Calculated properties

A sheet of Ge2SeS was studied in PET-OMat-S (machine-learned potential), where its heat of formation equals -0.2 eV/atom.
BaPbHf2O6 [P4/mmm] (+0.8% biaxial strain in the (001) plane) was studied in HSE06@PBE (remark: doubtful: the step to a band edge, which was taken from another method's bands, may not hold here), where its theoretical band-gap energy equals 4.8 eV.
Within PET-OMAD-S (machine-learned potential), Mg4SSeTe2 [Amm2] is found to have a G_VRH of 12.62 GPa, a VRH Young's modulus of 34.31 GPa, a highest Γ-point phonon frequency of the simulation cell of 307.4 cm-1 and an energy difference ΔE with respect to the Pmm2 ordered configuration of 5.002 meV atom⁻¹.
InAl2GaO6 [R3] (+3% biaxial strain in the (0001) plane) was studied in BLYP+D3(BJ), where its average electronic part of the relative permittivity equals 4.150, its polarization-averaged long-wavelength refractive index equals 2.037 and its birefringence (ne − no) equals -0.074.